Computed values

Compound; System; Method; Remark; Binding energy per atom against free atoms (positive if bound) [eV]
2-atom Rh cluster supported on α-cristobalite SiO2(101) with a single-silanol density of 4.9 nm⁻²; putative global minimum, unreacted with the surface; HSE06+D3(BJ)//r²SCAN+rVV10; "the same calculation in r2SCAN+rVV10 missed its lab check; rests on an intact structure that is metastable against reacting with the surface"; 1.50
a 6-atom Sb cluster on a free monolayer of MoS2, with one top S in 16 missing; lowest form found, unreacted with the surface; PBEsol; the same calculation in r2SCAN+rVV10 missed its lab check; 2.98
Mo_2 on fully CH3-terminated Si(111) (one CH3 on each top Si atom); putative global minimum, unreacted with the surface; HSE06+D3(BJ)//r²SCAN+rVV10; "the same calculation in r2SCAN+rVV10 missed its lab check; rests on an intact structure that is metastable against reacting with the surface"; 1.47